Computed values

We ran hybrid DFT (HSE06) on Ga substituting for Hf near the a-HfO$_{2}$/a-InGa$_{3}$Zn$_{2}$O$_{8}$ interface (z = 5.8 Å into a-HfO$_{2}$ (z = 0 at interface 2), bonding neighbors: 7 O) (remark: one site in one model; this method missed its lab check) and found that its isotropic O-17 hyperfine coupling of the atom with the most spin (charge state 0) is -45.9 MHz.
When a N3≡Ga• dangling bond near the SiO$_{2}$/GaN polar-face interfaces (0.7 Å into the GaN from interface 1, the Ga face, (0001), of GaN against SiO2, total charge 0, reaction: Ga• + H2S → Ga-SH + H) is calculated with r²SCAN+rVV10 (remark: one path at one site in one model; a route with other bond changes is lower; the released atom ends up bonded, not free; more than one step, with one saddle converged; not checked against measurements), the energy of the transition state relative to the neutral dangling bond alone and H2S in the gas is 1.20 eV.
We ran ωB97M-V/SMD//B3LYP-D4 with no outer waters and a literature proton hydration energy on the ionization of the monoanion [Cu(C$_{10}$H$_{13}$N$_{2}$O$_{8}$)]⁻ to the dianion [Cu(C$_{10}$H$_{12}$N$_{2}$O$_{8}$)]²⁻ and H⁺ in aqueous media (ligand, in any protonation state: ethylenediaminetetraacetate) (remark: this method missed its lab check; the method's mean absolute error on like measurements is 4.1 log units) and found that its pKa at 25 °C is 2.6 and its standard Gibbs energy of reaction at 25 °C is 14.9 kJ/mol.
We ran RPBE//rev-vdW-DF2 on the reaction MoCl4* → MoCl3* + Cl* on Mo(321) precovered with 16.2 B per nm² (1.11 nm² cell) (remark: the search may have missed a lower arrangement of the layer) and found that its energy of the transition state relative to the gas-phase reactant is -1.66 eV and its energy of the transition state less that on the clean surface, both relative to the gas is 2.06 eV.